Calculated properties

Within r2SCAN meta-GGA, Ti3Co2Ir [P4/mmm] is found to have a Js of 0.36 T and a spin polarization at the Fermi level of 67 %.

Within r2SCAN+rVV10, rhombohedral Cs2NaPa3S8 [R3m, #160] is found to have a Js of 0.048 T and a spin polarization at the Fermi level of 100 %.

monoclinic CaAc2RhO6 [P2_1/c, #14] was studied in r2SCAN meta-GGA, where its Js equals 0.082 T.

triclinic Bi2CuIrO6 [P-1, #2] was studied in r2SCAN+U, where its Js equals 0.008 T and its spin polarization at the Fermi level equals -2 %.

tetragonal CuAuO2 [I4_122, #98] was studied in r2SCAN meta-GGA, where its Js equals 0.019 T and its spin polarization at the Fermi level equals -31 %.

Within r2SCAN meta-GGA, hexagonal Ce3NiPt2In3 [P-62m, #189] is found to have a Js of 0.16 T and a spin polarization at the Fermi level of 45 %.

monoclinic TlCa2PuBr8 [P2/m, #10] was studied in r2SCAN+U, where its Js equals 0.14 T.

triclinic Eu4MgTi3O12 [P-1, #2] was studied in r2SCAN meta-GGA, where its Js equals 1.29 T and its spin polarization at the Fermi level equals 100 %.